GGA-PBEsol gives SrMgBeN2 (space group #107) (remark: doubtful: the gap is so narrow that the bands may be crossed or inverted) a theoretical bandgap of 0.08 eV.
r²SCAN+SOC gives SrPt2ZnMg (space group I-4m2) a D(E) averaged from about 0.2 eV below to about 0.2 eV above E_F of 0.354 states/eV per atom.
r²SCAN predicts that V5Ru (space group #65) (+1.5% equibiaxial strain in (100), other strain components zero) (remark: without LO-TO splitting) has an ω_max(Γ) of 290 cm⁻¹.
PBE0 predicts that PdNiCl6 (space group R-3) (remark: not the ground state) has a theoretical bandgap of 2.61 eV.
LDA (VWN) gives PdTe2 (space group #164) (uniaxial [0001] strain of -1.5%) a D(E) averaged from about 0.2 eV below to about 0.2 eV above E_F of 0.490 states/eV per atom and an average band velocity magnitude at E_F of 6.389 10⁵ m/s.
r²SCAN predicts that BaSrNb2O6 (space group #225) (remark: doubtful: the cell and its end members may not have kept one structure) has a mixing enthalpy with respect to Pm-3m BaNbO3 and Pm-3m SrNbO3 of 4.087 meV atom⁻¹.
GGA-PBEsol gives Ba2Pd3Ga (space group #25) (lattice fixed to that of Ba2Au3Ga) (remark: without LO-TO splitting) an ω_max(Γ) of 171 cm⁻¹.
HSE gives Ru2RhAl3 (space group #65) (remark: doubtful: it includes the strain energy of another functional's geometry) a formation energy of -1.05 eV per atom.